formula, system, method, remark, result
substitutional Sn on Si sites at the (112)[1-10] symmetric tilt grain boundary of C11b-MoSi₂, "one Si atom replaced by solute per 0.82 nm² of GB, 2.8 Å from the boundary plane", r2SCAN, not checked against measurements, segregation energy from a substitutional site in bulk MoSi2 (negative if bound) -0.28 eV
S substituting for Si at the coincidence interface of tetragonal MoSi2(110) with β-Si3N4(0001), "interfacial solute density of one atom per 0.53 nm², 3:1 surface cells in coincidence at 29.9°, Si₃N₄ side strained by 3.1% and 2.8%", r2SCAN, "not checked against measurements; an idealized interface, with no sites tried inside the Si3N4", segregation energy from a substitutional site in bulk MoSi2 (negative if bound) (most stable site) -2.19 eV
Al substituting for Si at the coincidence interface of tetragonal MoSi2(110) with Ti-terminated TiN(111), "one solute atom per 0.71 nm², matched at 4:9 surface cells, rotated by 0.1°, TiN strained by 0.9% and 0.6%", RPBE, "not checked against measurements; an idealized interface, with no sites tried inside the TiN", segregation energy from a substitutional site in bulk MoSi2 (negative if bound) (most stable site) 0.00 eV
"Mo replacing Si at the coincidence heterointerface of the tetragonal polymorph of MoSi₂, (110) face, and the Ta-terminated (0001) face of WC-prototype TaN", "one antisite atom per 0.71 nm², 4:9 coincidence of surface cells, 0.1° rotation, TaN strained by 2.8% and 2.5%", RPBE, "not checked against measurements; an idealized interface, with no sites tried inside the TaN", segregation energy from a substitutional site in bulk MoSi2 (negative if bound) (most stable site) -2.74 eV
Si substituting for Mo at the coincidence interface of tetragonal MoSi2(110) with N-terminated wurtzite AlN(000-1), "one antisite atom per 0.71 nm², 4:9 coincidence of surface cells, 0.1° rotation, AlN strained by -2.8% and -3.1%", RPBE, "not checked against measurements; an idealized interface, with no sites tried inside the AlN", segregation energy from a substitutional site in bulk MoSi2 (negative if bound) (most stable site) -4.46 eV
C substituting for Si at the coincidence interface of tetragonal MoSi2(110) with Si-terminated 3C-SiC(111), "on the most open Si position, 1 solute per 0.71 nm², 4:9 surface-cell ratio, 0.1° in-plane rotation, SiC under -2% and -2.3% strain", r2SCAN, "not checked against measurements; an idealized interface, with no sites tried inside the SiC; a lower, rearranged form isn't counted; the solute relaxes over 1 Å off that site", segregation energy from a substitutional site in bulk MoSi2 (negative if bound) -0.65 eV
Si substituting for Mo at the coincidence interface of tetragonal MoSi2(110) with Ti(0001), "substituting on the most open Mo site, one antisite atom per 0.71 nm², matched at 4:9 surface cells, rotated by 0.1°, Ti strained by 2.8% and 2.5%", r2SCAN, "not checked against measurements; an idealized interface, with no sites tried inside the Ti", segregation energy from a substitutional site in bulk MoSi2 (negative if bound) -4.97 eV